{"compound": "amorphous InGaZnO4", "system": "O atom (bonded to 3 In, 1 Ga and 1 Zn; to 2 In, 1 Ga and 1 Zn without the defect; 3.92 Å from the defect) at interstitial H (charge -1; as a hydroxyl; nearest metals Zn at 2.6 Å, Ga at 2.7 Å, In at 2.7 Å, Zn at 2.8 Å and Ga at 2.8 Å)", "method": "HSE06 on r2SCAN geometries", "remark": "such values missed their lab check; a learned potential made the glass; metals trap two of the electrons, and in HSE06 such forms are almost never as stable as charge +1", "nuclear quadrupole coupling constant C_Q of ¹⁷O [MHz]": -2.87}